First-principles data

[r²SCAN+SOC] Zr2PtGe (space group P21/m), (010) surface, 7.8 Å film: E_surf = 1.9 J m-2
[DFT (r2SCAN)] SnGeSe4, Sb substituting for Sn in a sheet, 16.7% Sb: vertical height h between the lowest and highest atoms = 3.121 Å, mean dopant-site bond length (CN = 6) = 2.698 Å, relative change in area per atom = 0.075 %
[hybrid DFT (HSE06)] chalcopyrite AgGaS2 (space group I-42d): calculated max. energy gap near EF = 2.274 eV, calculated energy gap between occupied and unoccupied states = 2.274 eV; vs lab value: band gap = 2.73 eV
[hybrid DFT (HSE06)] ordered Ga0.625Al0.375P (space group Pmm2, no. 25), neutral interstitial phosphorus, 32-atom supercell: calculated max. energy gap near EF = 0.748 eV, calculated energy gap between occupied and unoccupied states = 0.000 eV
[r²SCAN+SOC] BaPd2Ga(11-20) surface (space group R-3m, no. 166), 4.4 Å thick (remark: doubtful): mean density of states in a window of roughly ±0.2 eV centred on EF = 0.636 states/eV per atom
[PET-OMAD-S (machine-learned potential)] Au6Sn2BiSb3 (space group Amm2, no. 38): formation enthalpy = 0.0 eV atom⁻¹
[PET-MAD-S 1.6+D3(BJ) (machine-learned potential)] In3Al2As3Sb2 (space group Imm2, no. 44): bulk modulus = 56 GPa
[DFT (PBEsol)] NpB2C (space group R-3m, no. 166), sulfur replacing boron, 1/12 substitution: mean density of states in a window of roughly ±0.4 eV centred on EF = 1.317 states/eV per atom, spin polarisation in the vicinity of the Fermi level = 67.59 %, total spin moment per cell = 19.05 μ_B, largest atomic spin magnetic moment = 2.897 μ_B
[hybrid DFT (HSE06)] Sc4GaGeC2(11-20) surface (space group P-6m2, no. 187), 8.2 Å thick (remark: doubtful): mean density of states in a window of roughly ±0.2 eV centred on EF = 0.202 states/eV per atom
[hybrid DFT (HSE06)] Co2Ni (space group I41/amd), (001) surface, 5.2 Å film (remark: doubtful): total magnetic moment per atom = 1.5 μ_B/atom
[DFT (r2SCAN)] SrZnSb2(100) surface (space group I4/mmm, no. 139), 8.7 Å thick: work function Φ = 3.8 eV
[SevenNet-l3i5 (machine-learned potential)] CrCoPt2 (space group P4/mmm, no. 123), neutral platinum-on-chromium antisite defect, relative to the pure elements, supercell of 32 atoms: formation enthalpy = 0.2 eV
[DFT (r2SCAN)] Pd4Au3Al (space group I4/mmm), neutral Au vacancy (next to 4 Al and 8 Pd), 32-atom cell, from the pure elements: formation enthalpy = 1.0 eV
[vdW-DF3-opt1] NiCuZnAl(110) surface (space group F-43m, no. 216), 6.1 Å thick: work function Φ = 4.9 eV
[BLYP] Pb3Sn2HgTe6 (space group Pm), Sb substituting for Te (next to 5 Pb and 1 Sn), 1 in 12 (remark: doubtful: the cells may differ in a second way, such as a distortion that only some of them made, so their differences needn't come from the stated change): mean density of states in a window of roughly ±0.4 eV centred on EF = 0.349 states/eV per atom
[r²SCAN+D4] Li2MgZnN2(11-20) surface (space group R3m, no. 160), 5.2 Å thick: E_surf = 1.5 J m-2
[mBEEF] ZrMoSi(010) surface (space group Pnma, no. 62), 5.2 Å thick: work function Φ = 3.9 eV
[r²SCAN+D3(BJ)-ATM] RuAgO4(010) surface (space group P-1, no. 2), 4.8 Å thick (remark: doubtful: it includes the strain energy of another functional's geometry): E_surf = 0.5 J m-2
[BEEF-vdW] AgCuSb (space group I4/mmm, no. 139): mean density of states in a window of roughly ±0.2 eV centred on EF = 0.376 states/eV per atom
[DFT (r2SCAN)] NbRu5NiAl5 (space group I-4m2), neutral Al vacancy (site 2 of 3), 24-atom cell: mean outward displacement of first-shell atoms from the defect site = -0.038 Å, maximum atomic displacement in the host lattice = 0.088 Å
[DFT (LDA)] CaNiSi3(100) surface (space group I4mm, no. 107), 8.1 Å thick (remark: doubtful: it includes the strain energy of another functional's geometry): E_surf = 1.3 J m-2
[PET-OMAD-S (machine-learned potential)] Ti2VCN2 (space group I4mm, no. 107), neutral vanadium vacancy, relative to the pure elements, supercell of 30 atoms: formation enthalpy = 2.7 eV
[r²SCAN0+SOC] CsZn4As3 (space group P4/mmm, no. 123), rubidium replacing cesium, 1/4 substitution: calculated max. energy gap near EF = 1.427 eV, calculated energy gap between occupied and unoccupied states = 1.427 eV
[r²SCAN+D4] CaZn11 (space group I41/amd): mean density of states in a window of roughly ±0.4 eV centred on EF = 0.179 states/eV per atom